* interstitial O near the interface of amorphous Al2O3 on amorphous InGaZnO4, 2.3 Å into the amorphous InGaZnO4 from interface 1, bonded to 2 O at charge +2, bonded to 2 Ga + 1 Zn at charge -2: HSE06 (remark: one site in one model; a metastable level; the glass itself may hold the carrier; the defect moves or rebonds away from this site; this method missed its lab check) (+1/0) charge transition level above the a-InGaZnO4 VBM 0.77 eV, EC − Et (+1/0, a-InGaZnO4) 1.85 eV, (+1/0) charge transition level above the a-Al2O3 VBM 0.36 eV, EC − Et (+1/0, a-Al2O3) 5.08 eV
* an O vacancy with added N near the interface of amorphous SiO2 on amorphous InGaZnO4, 0.8 Å into the amorphous InGaZnO4 from interface 1: TASK (remark: one site in one model; includes a wider rearrangement of the stack; the same calculation in HSE06 missed its lab check) (+3/0) charge transition level above the a-InGaZnO4 VBM 1.06 eV